Calculated properties

compound; case; theory; remark; initial-state contribution to the O 1s binding energy shift from the average over O atoms in the defect-free film [eV]; initial-state O 1s core-level binding energy shift relative to the same atom in the defect-free structure [eV]
non-crystalline In-Zn oxide of metal composition In:Zn = 1:1; "O atom (bonded to 4 In; to 3 In without the defect; 3.82 Å from the defect) at interstitial H (charge -1; as a hydroxyl; nearest metals Zn at 2.6 Å, Zn at 2.6 Å, In at 2.7 Å, In at 2.7 Å and Zn at 3.0 Å)"; r2SCAN; "not checked against measurements; a learned potential made the glass; it may ionize in a larger cell; metals trap two of the electrons, and in HSE06 such forms are almost never as stable as charge +1; includes a lasting rearrangement of the glass; without the cell's charged background, about 0.2 eV higher per unit of positive charge; with the core hole its sign may differ"; 0.22; 0.34